DFT results

Q: What does PBE give for Mn2Co6As2P in Pmmn?
A: The maximum atom-resolved spin moment is 3.010 μB.

Task: estimate the PBEsol result for Au2Mn in I4/mmm (remark: doubtful).
Answer: unit cell dimension c 8.698 Å and longest Mn bond length in the first coordination shell 2.953 Å
Experiment gives Au2Mn (I4/mmm) a = 3.37, c = 8.78 Å (MoSi2 type).

Q: What does optB88-vdW give for WVSeTe3 in P3m1 (-1.2% biaxial strain in the (0001) plane)?
A: The electronic DOS in a window of about ±0.2 eV centered on the Fermi energy is 0.214 states/eV per atom, the degree of spin polarisation around EF is -23.28 % and the maximum atom-resolved spin moment is 0.952 μB.

Q: What does PET-OMat-S (machine-learned potential) give for AuIn2Sb3 in Imm2?
A: The lowest ω_opt(Γ) (< 0 if imaginary) is 30.49 cm⁻¹.

Q: What does PBE give for ordered In0.5Ga0.5Sb in P3m1 (remark: doubtful)?
A: The Hill shear modulus is 22.53 GPa, the polycrystalline Young's modulus (Hill) is 56.80 GPa, the elastic stiffness coefficient c11 is 71.22 GPa, the elastic stiffness coefficient c12 is 25.99 GPa, the elastic stiffness coefficient c13 is 18.75 GPa and the elastic stiffness coefficient c33 is 86.76 GPa.

Task: estimate the RPBE result for MoS5Ti in Pmn21 (external pressure of 2 GPa).
Answer: electronic DOS in a window of about ±0.4 eV centered on the Fermi energy 0.569 states/eV per atom

Task: estimate the LDA result for BaO6SrTiZr in Pmmm.
Answer: orientationally averaged effective hole mass (harmonic average) 1.234 m_e

Task: estimate the PET-OMat-S (machine-learned potential) result for cubic Laves phase Mo2Zr (+0.8% equibiaxial strain in (001)).
Answer: lowest ω_opt(Γ) (< 0 if imaginary) 161.8 cm⁻¹

Q: What does RPBE give for AsBaIn in P3m1?
A: The average electron effective mass is 0.44 m_e.

Task: estimate the r2SCAN result for KLaO6Ti2 in P4/mmm (keeping the KLaHf2O6 lattice).
Answer: calculated bandgap 1.87 eV

Q: What does PBE give for C2SiTi in P63mc (remark: without LO-TO splitting)?
A: The ω_max(Γ) is 782 cm⁻¹.

Task: estimate the SevenNet-0 (machine-learned potential) result for HfO5W in Amm2.
Answer: lowest ω_opt(Γ) (< 0 if imaginary) -85.27 cm⁻¹

Task: estimate the PBE+U result for Co2F9MgRb3 in P4/mmm.
Answer: lattice parameter along the a axis 4.123 Å and unit cell dimension c 12.71 Å

Task: estimate the rev-vdW-DF2 result for NbMoSe4 in P-6m2.
Answer: mean atomic volume 21.2 Å^3/atom

Q: What does AM05 give for As2MgSi in P3m1?
A: The mean atomic volume is 24.5 Å^3/atom.

Q: What does r2SCAN give for CdV2N2O10 in Fdd2?
A: The net spin moment is 0.13 μB/atom.